At the r²SCAN level, an O atom (bonded to 1 In, 1 Ga and 2 Zn; 3.94 Å from the defect) at interstitial H (charge -1; as H on metal; nearest metals Zn at 1.8 Å, In at 1.9 Å, Zn at 2.5 Å, In at 2.7 Å and Ga at 3.3 Å) in amorphous mixed oxide of indium, gallium and zinc in the atomic proportions 3:1:2 (remark: not checked against measurements; a learned potential made the glass; usually not the lowest form at this charge; includes a lasting rearrangement of the glass; without the cell's charged background, about 0.2 eV higher per unit of positive charge; with the core hole its sign may differ) shows an initial-state O 1s core-level shift (CLS) from the mean O binding energy in the defect-free film of 0.19 eV and a defect-induced initial-state shift in the O 1s binding energy of the same atom of -0.06 eV.
At the ωB97M-V/SMD//B3LYP-D4 level, the intermediate in the aqueous oxidation of the Si-Si bond of SiH(OH)-Si on an edge of a ten-atom cage cut from silicon and capped with H, as on a (100) face (a cluster model of silicon) by peracetic acid (3 further explicit waters, etchant at 1 mol/L, multistep oxidation; at this point: adduct) shows a Si–Si(leaving group) Wiberg bond index of 0.95, a charge of the central Si in Knizia's intrinsic atomic orbital scheme of 0.64 e and an IAO partial charge of the leaving silicon atom of 0.03 e.